DFT results

Formula; Space group; System; measured; Functional; Remark; Result
Ca2Si3; Cmcm; -; -; DFT-r2SCAN; -; "current spin polarization P (majority minus minority) 0.00 %; smallest principal plasma frequency 1.97 eV; maximum plasma frequency over all directions 5.38 eV; product of bulk resistivity and electron mean free path 20.9 10⁻¹⁶ Ω m²; (ρλ)_min (best transport axis) 9.7 10⁻¹⁶ Ω m²; ρ × λ (worst-case axis) 65.7 10⁻¹⁶ Ω m²"
Rh2SnSi; No. 59; -; -; DFT-r2SCAN; -; "middle principal plasma frequency normalised by the highest 0.92; α_sol (flat surface) 45 %; visible light transmission (VLT) at 10 nm film thickness 33 %; −ε_1/ε_2 at 633 nm 0.08; reflectance R at λ = 633 nm 50 %; reflectivity difference ΔR between polarisations at λ = 633 nm 33 points"
Ca2CdSeS2; No. 63; -; -; r2SCAN+rVV10; -; calculated electronic band gap 2.23 eV
Mg6SeS5; No. 12; -; -; Boltzmann equation in the hybrid HSE06; -; "HSE06 anisotropy ratio (max/min) of the lattice thermal conductivity at 300 K 1.16; κ_L along the lowest-κ_L direction (HSE06, 300 K) 5.48 W m⁻¹ K⁻¹; mean relative phonon linewidth at 300 K (HSE06) 2.0 %; average lattice thermal conductivity at 300 K from the Boltzmann transport equation (HSE06) 5.83 W m⁻¹ K⁻¹"
Bi2GeTe4; No. 166; -; band gap = 0.23 eV; r2SCAN+rVV10; -; calculated direct gap E_g^dir 0.87 eV
Ca3RhC4; No. 12; wavelength: 1240, thickness: 10; -; r2SCAN, for the best-conducting or the mean polarisation; above a zero of ε1 at 0.99 eV that is too damped to count; lowest plasmon energy (best-conducting or mean polarization) 11.29 eV
Ba2InO3Cl; No. 129; temperature: 300; -; Boltzmann equation in r2SCAN; -; "direction-averaged lattice contribution to the thermal conductivity at 300 K from Boltzmann transport theory at the r2SCAN level 2.15 W m⁻¹ K⁻¹; minimum over directions of the lattice thermal conductivity κ_l at 300 K from r2SCAN Boltzmann transport 0.93 W m⁻¹ K⁻¹; ratio of maximum to minimum directional lattice thermal conductivity at 300 K from the Boltzmann transport equation with the r2SCAN functional 2.95; average phonon broadening relative to mode frequency at 300 K from the BTE with the r2SCAN functional 4.99 %; wave-like tunneling fraction of the lattice thermal conductivity at 300 K from the Boltzmann transport equation with r2SCAN 12.51 %"
Nb5Cu4Si4; No. 87; -; -; DFT-r2SCAN; -; "imaginary part of the interband dielectric function averaged over 800–2500 nm 38.0; spectrally averaged (700–1350 nm) volume-normalised absorption of a small nanosphere in water 4.4 μm² per μm³; spectrally averaged (400–700 nm) volume-normalised absorption of a small nanosphere in water 12.5 μm² per μm³"